Simulation summary

Q: What does DFT (r2SCAN) give for HfMnCuS$_{4}$ (#74)?
A: The C$_{44}$ is 43.6 GPa, the C$_{55}$ is 40.1 GPa and the C$_{66}$ is 23.9 GPa.

Q: What does r2SCAN+U give for BaCu4VO(PO4)4 (P4212)?
A: The C$_{11}$ is 179 GPa, the C$_{12}$ is 27.8 GPa, the C$_{13}$ is 48.4 GPa, the C$_{33}$ is 102 GPa, the C$_{44}$ is 24.1 GPa and the C$_{66}$ is 52.2 GPa.